Computed values

compound & symmetry & case & functional & remark & result \\
\hline
orthorhombic Cu1 Hf1 In1 Pd1 & Imm2 & - & LDA & - & D(E) averaged from about 0.4 eV below to about 0.4 eV above EF 0.408 states/eV per atom \\
monoclinic N2 Ti3 Zn2 Zr1 & Pm & - & r2SCAN+rVV10 & - & D(E) averaged from about 0.4 eV below to about 0.4 eV above EF 0.499 states/eV per atom; mixing energy relative to Ti2ZnN and Zr2ZnN in the R-3m structure 21.21 meV/atom \\
orthorhombic Al1 Pd2 Pt1 & Fmmm & - & HISS & - & D(E) averaged from about 0.4 eV below to about 0.4 eV above EF 0.329 states/eV per atom \\
V3Si5Ge & C2 & - & r2SCAN+rVV10 & - & D(E) averaged from about 0.4 eV below to about 0.4 eV above EF 0.445 states/eV per atom \\
rhombohedral dimolybdenum trioxide & R-3c & - & vdW-DF2 & - & D(E) averaged from about 0.4 eV below to about 0.4 eV above EF 0.181 states/eV per atom \\
orthorhombic titanium(III) orthophosphate & Cmcm & - & LDA & doubtful & D(E) averaged from about 0.4 eV below to about 0.4 eV above EF 0.356 states/eV per atom \\
orthorhombic Cd1 Pd1 & Pmma & lattice fixed to that of PdAg & vdW-DF3-opt1 & - & D(E) averaged from about 0.4 eV below to about 0.4 eV above EF 0.285 states/eV per atom \\
ScPt2Ni & Cmmm & - & r2SCAN+rVV10 & - & D(E) averaged from about 0.4 eV below to about 0.4 eV above EF 0.504 states/eV per atom; spin polarisation of the electronic states near the Fermi level -51.66 %; max. atomic spin moment ms 0.576 μ_B \\